According to PBEsol, Li<sub>2</sub>NiH<sub>4</sub> (I4/mmm) has a hole mass (harmonic mean over directions) of 2.100 m_e, a shear modulus (Hill average) of 16.56 GPa, a Young's modulus (Hill average) of 42.93 GPa, an elastic constant C11 of 101.2 GPa and an elastic constant C12 of 4.37 GPa.
According to PBEsol, ordered Ge<sub>0.625</sub>Si<sub>0.375</sub> (R3m) (+1.5% uniaxial strain along [0001]) has a hole mass (harmonic mean over directions) of 0.106 m_e.
At the PBEsol level, Y<sub>6</sub>GaAlN<sub>8</sub> (P3m1) shows a hole mass (harmonic mean over directions) of 0.475 m_e.
According to PBEsol, InGaAlAs<sub>3</sub> (Cm) (-0.5% uniaxial strain along [001]) has a hole mass (harmonic mean over directions) of 0.095 m_e, an energy relative to the unstrained cell of 0.130 meV/atom and a uniaxial stress, positive in tension of -0.319 GPa.
According to GFN1-xTB (tight binding), 15R-SiC (R3m) (-0.5% biaxial strain in the (0001) plane) has a hole mass (harmonic mean over directions) of 1.021 m_e, an energy relative to the unstrained cell of 0.873 meV/atom and a mean in-plane stress, positive in tension of -2.495 GPa. In the lab, SiC (6H, P63mc) shows a hole mass of 1 m_e (p-type, Hall measurements).
At the PBEsol level, Bi2FeAlO6 (R3) (+1% biaxial strain in the (0001) plane) (remark: not the ground state; doubtful: two programs disagree under PBEsol) shows a hole mass (harmonic mean over directions) of 4.111 m_e.
According to PBEsol, a free-standing 2D crystal of Sb<sub>2</sub>S<sub>3</sub> (-1.5% biaxial strain in its plane) has a hole mass (harmonic mean over directions) of 1.737 m_e, an energy relative to the unstrained cell of 2.047 meV/atom and a mean in-plane stress, positive in tension of -0.530 N/m.
According to LDA, Mg<sub>2</sub>TiO<sub>4</sub> (P4<sub>1</sub>22) (remark: doubtful) has a hole mass (harmonic mean over directions) of 1.512 m_e.
According to PBEsol, Na2SnPbI6 (P4/mmm) has a hole mass (harmonic mean over directions) of 0.052 m_e.
According to PBE, H<sub>2</sub>Sb<sub>2</sub>TiO<sub>6</sub> (P-3m1) has a hole mass (harmonic mean over directions) of 2.091 m_e.
According to TPSS, AlGa3O6 (Cm) (+2% biaxial strain in the (010) plane, other dimensions held) has a hole mass (harmonic mean over directions) of 3.594 m_e.
At the PBE level, ZnSiO<sub>3</sub> (Pmn2<sub>1</sub>) (remark: doubtful) shows a hole mass (harmonic mean over directions) of 2.599 m_e.
At the PBEsol level, Bi2ScAlO6 (P4/mmm) (remark: doubtful) shows a hole mass (harmonic mean over directions) of 1.399 m_e.
According to r²SCAN, Ba<sub>2</sub>BiNbO<sub>6</sub> (Amm2) has a hole mass (harmonic mean over directions) of 0.252 m_e.
According to r²SCAN, PbZrO<sub>2</sub>Se (P4/mmm) (at 5 GPa) has a hole mass (harmonic mean over directions) of 0.179 m_e.
At the PBE+D3(BJ) level, portlandite CaH<sub>2</sub>O<sub>2</sub> (+0.75% biaxial strain in the (0001) plane) shows a hole mass (harmonic mean over directions) of 1.263 m_e, an energy relative to the unstrained cell of 0.294 meV/atom and a mean in-plane stress, positive in tension of 0.970 GPa.
At the LAK level, HfSi2GeO8 (P-1) (at 12 GPa) shows a hole mass (harmonic mean over directions) of 1.568 m_e.
At the SCAN level, ScAl3N4 (Cm) (on the lattice of GaAl3N4) (remark: doubtful) shows a hole mass (harmonic mean over directions) of 4.001 m_e.
According to PBE, GeSc<sub>2</sub>Se<sub>2</sub>Te<sub>2</sub> (I-4m2) (+2.25% uniaxial strain along [100]) (remark: doubtful: the gap is so narrow that the bands may be inverted) has a hole mass (harmonic mean over directions) of 0.430 m_e.
According to PBEsol, SnO2 (P3221) (remark: doubtful) has a hole mass (harmonic mean over directions) of 3.907 m_e.
At the PBE level, PbPN<sub>3</sub> (Amm2) shows a hole mass (harmonic mean over directions) of 0.843 m_e.
At the PBE level, Mg3ZnO4 (Pm-3m) (+2.25% shear strain between [001] and [110]) (remark: doubtful) shows a hole mass (harmonic mean over directions) of 0.817 m_e.
According to PBEsol+U, TiSiO<sub>4</sub> (P2) (+3% biaxial strain in the (100) plane) (remark: doubtful: the result may have an error that comes from the set-up or the analysis) has a hole mass (harmonic mean over directions) of 1.958 m_e.
According to LDA, BaSrTi<sub>2</sub>O<sub>6</sub> (P4/mmm) (remark: doubtful) has a hole mass (harmonic mean over directions) of 1.160 m_e.
According to PBEsol, AgYO<sub>2</sub> (R-3m) has a hole mass (harmonic mean over directions) of 1.159 m_e.
At the PBE+D3(BJ) level, ZrHf<sub>2</sub>S<sub>4</sub>Se<sub>2</sub> (P3m1) (+1% biaxial strain in the (0001) plane) shows a hole mass (harmonic mean over directions) of 0.316 m_e, an energy relative to the unstrained cell of 1.987 meV/atom and a mean in-plane stress, positive in tension of 1.515 GPa.
At the PBE level, NaAu<sub>3</sub>O<sub>2</sub> (P-3m1) shows a hole mass (harmonic mean over directions) of 0.608 m_e, an elastic constant C11 of 25.68 GPa, an elastic constant C12 of 19.71 GPa, an elastic constant C13 of 7.71 GPa and an elastic constant C33 of 14.99 GPa.
At the rSCAN level, HfNiSi (F-43m) shows a hole mass (harmonic mean over directions) of 0.625 m_e.
At the LDA level, MgPbO<sub>2</sub> (P4mm) shows a hole mass (harmonic mean over directions) of 1.302 m_e.
At the PBEsol level, a free-standing 2D crystal of Ga<sub>6</sub>TeSe<sub>2</sub>S<sub>3</sub> (+0.8% uniaxial strain along a shortest lattice vector) shows a hole mass (harmonic mean over directions) of 0.261 m_e, an energy relative to the unstrained cell of 0.340 meV/atom and a uniaxial stress, positive in tension of 0.541 N/m.
According to revTPSS, Cu<sub>2</sub>GaAlO<sub>4</sub> (P-3m1) (+1% uniaxial strain along [11-20]) (remark: doubtful) has a hole mass (harmonic mean over directions) of 2.731 m_e.
At the r²SCAN level, ordered SnS<sub>1.25</sub>Se<sub>0.75</sub> (R3m) shows a hole mass (harmonic mean over directions) of 0.718 m_e.